| crystal | symmetry | functional | rigidity modulus [GPa] | tensile modulus [GPa] | expt. |
|---|---|---|---|---|---|
| dolomite CaMg(CO3)2 | - | r²SCAN | 48 | 123 | shear modulus 45 GPa (dolomite), Young's modulus 116.6 GPa (dolomite) |
| Te2Br2Cl2 | P1 | r2SCAN+rVV10 | 8 | 20 | - |
| 4H-BaMnO3 | - | r2SCAN+U | 83 | 206 | - |
| Sc3Se | Cmcm | r2SCAN+rVV10 | 50 | 122 | - |
| Li2GeS3 | #169 | r²SCAN | 17 | 43 | - |
| Sm3GaO6 | #36 | r²SCAN | 61 | 161 | - |
| AuCu3-type LuPt3 | - | r²SCAN | 87 | 227 | - |
| NaSr2Pd | #12 | r²SCAN | 8 | 20 | - |
| NbPdGe | #62 | r2SCAN+rVV10 | 69 | 185 | - |
| Mo3N2 | R-3m | r2SCAN+rVV10 | 157 | 409 | - |
| Zn2SeS | #115 | GGA-PBEsol | 31 | 82 | - |
| La5In2 | #15 | r²SCAN | 13 | 36 | - |
| Fe3AlC | #166 | r²SCAN | 83 | 213 | - |
| TbAl3(BO3)4 | R32 | r²SCAN | 90 | 237 | - |
| GaO | #61 | r²SCAN | 49 | 124 | - |
| In7IrSe20 | #1 | r2SCAN+rVV10 | 11 | 27 | - |
| Gd8BiAl7O24 | #2 | r²SCAN | 87 | 226 | - |
| CaPdBi | Pnma | r2SCAN+rVV10 | 28 | 74 | - |
| Fe15Ge8O36 | #2 | r2SCAN+U | 64 | 166 | - |
| TbB12 | #225 | r²SCAN | 214 | 487 | - |
| Ru4AlSi3 | #139 | r²SCAN | 126 | 326 | - |
| Li2Ta4O11 | #167 | r2SCAN+rVV10 | 59 | 158 | - |
| Cd2SeS | P-4m2 | r²SCAN | 16 | 44 | - |
| LaMgI5 | Cmcm | r2SCAN+rVV10 | 10 | 26 | - |
| Ni7Pt4 | #2 | r²SCAN | 87 | 231 | - |
| Ca19In8N7 | #225 | r²SCAN | 37 | 89 | - |
| LaCoGe3 | #107 | r2SCAN+rVV10 | 62 | 155 | - |
| BaAg2Zn3 | #191 | r²SCAN | 21 | 57 | - |
| Ca2ZrTiGe2O10 | #2 | r2SCAN+rVV10 | 65 | 166 | - |
| LiZn2GaS4 | #121 | r2SCAN+rVV10 | 30 | 78 | - |
| FeAlO3 | #148 | r2SCAN+U | 118 | 303 | - |
| Hg4I7Br | #2 | r2SCAN+rVV10 | 5 | 14 | - |